First-principles data

With HSE06 hybrid DFT, we obtain for Ba6HfO8 (barium hafnium oxide) [Fm-3m] a computed lowest direct band-gap energy E_dir of 3.808 eV.
Calculations on Pt3STe5 [R3] with r2SCAN meta-GGA yield a computed Eg of 0.00 eV.
Calculations on the Ca-Au-Ag-Zn compound CaAu2AgZn2 [P-3m1] (biaxial ε∥ = -1%, (0001) plane) with r2SCAN meta-GGA yield an a of 4.420 Å, a length of lattice vector c of 6.738 Å, a density of 9.799 g/cm3, a mean nearest-neighbour distance of 2.710 Å, a smallest first-neighbour distance of silver of 2.844 Å and a maximum first-shell bond length around silver of 3.369 Å.
With GFN1-xTB (tight binding), we obtain for Ge3Si2C [I-4m2] an elastic constant C33 of 141.0 GPa, an elastic constant C44 of 44.95 GPa, a polycrystalline Poisson's ratio ν (Hill average) of 0.314, a Vickers hardness predicted by an empirical model of 6.127 GPa, a longitudinal wave velocity of the polycrystalline aggregate of 6.097 km/s and a polycrystalline transverse sound velocity of 3.177 km/s.
Calculations on CuAlSnSe4 (copper aluminum tin selenide) [I-4] with HSE06 hybrid DFT yield a computed Eg of 1.80 eV. In the lab, CuAlSnSe4 (tetragonal) shows a band gap of 1.9 eV.
Calculations on Na5LiTePo2 [Imm2] with optB86b-vdW (remark: doubtful: it includes the strain energy of another functional's geometry) yield a formation energy referenced to the Immm phases of Na6TePo2 and Li6TePo2 of 17.50 meV atom⁻¹.
With HSE06 hybrid DFT, we obtain for K2MgSnTe4 (potassium magnesium tin telluride) [I-42m] a computed lowest direct band-gap energy E_dir of 1.881 eV.
With r2SCAN meta-GGA, we obtain for Mn2Fr2BrCl5 [Amm2] (+1.6% axial strain in the [100] direction) (remark: not the ground state; without LO-TO splitting) a highest optical phonon frequency at Γ of 265 cm-1.